{"formula": "SrBi2Te4", "sg": "No. 166", "xc": "phonons at Γ and the response to a field (r2SCAN)", "static relative permittivity supplied to AMSET": 35.5, "polar phonon effective energy ħω_eff [meV]": 15}
{"formula": "LaGaSe2", "sg": "No. 166", "case": "temperature: 300, bands: hse06, carriers: electrons, doping: 19", "xc": "phonons at Γ and the response to a field (r2SCAN+rVV10)", "static relative permittivity supplied to AMSET": 29.6, "polar phonon effective energy ħω_eff [meV]": 19}
{"formula": "CdBe4Te5", "sg": "No. 119", "xc": "phonons at Γ and the response to a field (r2SCAN+rVV10)", "static relative permittivity supplied to AMSET": 9.0, "polar phonon effective energy ħω_eff [meV]": 28}
{"formula": "Cu2Al2Se3S", "sg": "No. 5", "xc": "phonons at Γ and the response to a field (r2SCAN)", "static relative permittivity supplied to AMSET": 8.7, "polar phonon effective energy ħω_eff [meV]": 43}
{"formula": "TiGeTe4", "sg": "No. 36", "xc": "phonons at Γ and the response to a field (r2SCAN+rVV10)", "static relative permittivity supplied to AMSET": 20.7, "polar phonon effective energy ħω_eff [meV]": 15}
{"formula": "Sr2P2Se6", "sg": "No. 14", "xc": "phonons at Γ and the response to a field (r2SCAN+rVV10)", "static relative permittivity supplied to AMSET": 9.2, "polar phonon effective energy ħω_eff [meV]": 19}
{"formula": "Zn2Sn2SbP3", "sg": "No. 5", "xc": "phonons at Γ and the response to a field (r2SCAN+rVV10)", "static relative permittivity supplied to AMSET": 14.5, "polar phonon effective energy ħω_eff [meV]": 37}
{"formula": "MgTeO4", "sg": "No. 14", "case": "temperature: 900, bands: hse06, carriers: holes, doping: 19", "xc": "phonons at Γ and the response to a field (r2SCAN+rVV10)", "static relative permittivity supplied to AMSET": 10.9, "polar phonon effective energy ħω_eff [meV]": 74}
{"formula": "NaAs", "sg": "No. 19", "xc": "phonons at Γ and the response to a field (r2SCAN)", "static relative permittivity supplied to AMSET": 13.9, "polar phonon effective energy ħω_eff [meV]": 16}
{"formula": "CBTSe", "sg": "No. 40", "xc": "phonons at Γ and the response to a field (r2SCAN+rVV10)", "static relative permittivity supplied to AMSET": 12.3, "polar phonon effective energy ħω_eff [meV]": 20}
{"formula": "BaSn3S4", "sg": "No. 6", "xc": "phonons at Γ and the response to a field (r2SCAN+rVV10)", "static relative permittivity supplied to AMSET": 24.3, "polar phonon effective energy ħω_eff [meV]": 25}
{"formula": "SrGeSe2", "sg": "P21/c", "case": "temperature: 600, bands: hse06, carriers: electrons, doping: 19", "xc": "phonons at Γ and the response to a field (r2SCAN+rVV10)", "static relative permittivity supplied to AMSET": 13.9, "polar phonon effective energy ħω_eff [meV]": 19}
{"formula": "HgGaAlSe4", "sg": "No. 82", "xc": "phonons at Γ and the response to a field (r2SCAN+rVV10)", "static relative permittivity supplied to AMSET": 11.6, "polar phonon effective energy ħω_eff [meV]": 19}
{"formula": "MgCdGe2P4", "sg": "No. 82", "xc": "phonons at Γ and the response to a field (r2SCAN)", "static relative permittivity supplied to AMSET": 11.8, "polar phonon effective energy ħω_eff [meV]": 43}
{"formula": "kesterite copper zinc germanium sulfide", "sg": "No. 82", "case": "temperature: 600, bands: hse06, carriers: electrons, doping: 19", "xc": "phonons at Γ and the response to a field (r2SCAN)", "static relative permittivity supplied to AMSET": 10.4, "polar phonon effective energy ħω_eff [meV]": 39}
{"formula": "magnesium cyanamide", "sg": "No. 166", "xc": "phonons at Γ and the response to a field (r2SCAN)", "static relative permittivity supplied to AMSET": 8.1, "polar phonon effective energy ħω_eff [meV]": 64}
{"formula": "LiSrSb", "sg": "No. 62", "xc": "phonons at Γ and the response to a field (r2SCAN+rVV10)", "static relative permittivity supplied to AMSET": 16.2, "polar phonon effective energy ħω_eff [meV]": 21}
{"formula": "BaMg2Sb2", "sg": "No. 164", "xc": "phonons at Γ and the response to a field (r2SCAN+rVV10)", "static relative permittivity supplied to AMSET": 14.3, "polar phonon effective energy ħω_eff [meV]": 21}
{"formula": "mercurous tungstate", "sg": "No. 15", "case": "temperature: 900, bands: hse06, carriers: holes, doping: 19", "xc": "phonons at Γ and the response to a field (r2SCAN+U)", "static relative permittivity supplied to AMSET": 16.0, "polar phonon effective energy ħω_eff [meV]": 32}
{"formula": "CuPdSbS3", "sg": "No. 19", "case": "temperature: 600, carriers: holes, doping: 19", "xc": "phonons at Γ and the response to a field (r2SCAN+rVV10)", "static relative permittivity supplied to AMSET": 25.3, "polar phonon effective energy ħω_eff [meV]": 15}
{"formula": "CaCd2Se3", "sg": "No. 44", "xc": "phonons at Γ and the response to a field (r2SCAN+rVV10)", "static relative permittivity supplied to AMSET": 8.3, "polar phonon effective energy ħω_eff [meV]": 26}
{"formula": "SrAgTeF", "sg": "No. 129", "xc": "phonons at Γ and the response to a field (r2SCAN+rVV10)", "static relative permittivity supplied to AMSET": 12.6, "polar phonon effective energy ħω_eff [meV]": 25}
{"formula": "Ag2AlBSe4", "sg": "No. 82", "xc": "phonons at Γ and the response to a field (r2SCAN+rVV10)", "static relative permittivity supplied to AMSET": 9.4, "polar phonon effective energy ħω_eff [meV]": 23}
{"formula": "Ag2HgGeTe3S", "sg": "No. 8", "xc": "phonons at Γ and the response to a field (r2SCAN)", "static relative permittivity supplied to AMSET": 16.1, "polar phonon effective energy ħω_eff [meV]": 13}
{"formula": "Zn2PbSiAs4", "sg": "No. 82", "case": "temperature: 900, bands: hse06, carriers: holes, doping: 19", "xc": "phonons at Γ and the response to a field (r2SCAN)", "static relative permittivity supplied to AMSET": 18.9, "polar phonon effective energy ħω_eff [meV]": 22}
{"formula": "Li2CdSnS4", "sg": "No. 31", "xc": "phonons at Γ and the response to a field (r2SCAN)", "static relative permittivity supplied to AMSET": 7.5, "polar phonon effective energy ħω_eff [meV]": 37}
{"formula": "tetragonal thallium indium ditelluride", "xc": "phonons at Γ and the response to a field (r2SCAN+rVV10)", "static relative permittivity supplied to AMSET": 30.1, "polar phonon effective energy ħω_eff [meV]": 9}
{"formula": "Ba3GaN3", "sg": "No. 176", "xc": "phonons at Γ and the response to a field (r2SCAN)", "static relative permittivity supplied to AMSET": 19.0, "polar phonon effective energy ħω_eff [meV]": 40}
{"formula": "Ga4GeSb2Te", "sg": "No. 121", "xc": "phonons at Γ and the response to a field (r2SCAN+rVV10)", "static relative permittivity supplied to AMSET": 16.4, "polar phonon effective energy ħω_eff [meV]": 24}
{"formula": "As2Te2Se", "sg": "No. 166", "xc": "phonons at Γ and the response to a field (r2SCAN+D4)", "static relative permittivity supplied to AMSET": 223.7, "polar phonon effective energy ħω_eff [meV]": 22}
{"formula": "Mg2SbN3", "sg": "C2/m", "case": "temperature: 600, bands: hse06, carriers: holes, doping: 19", "xc": "phonons at Γ and the response to a field (r2SCAN)", "static relative permittivity supplied to AMSET": 18.4, "polar phonon effective energy ħω_eff [meV]": 83}
{"formula": "Sc4Ga4O11", "sg": "P1", "xc": "phonons at Γ and the response to a field (r2SCAN)", "static relative permittivity supplied to AMSET": 25.5, "polar phonon effective energy ħω_eff [meV]": 69}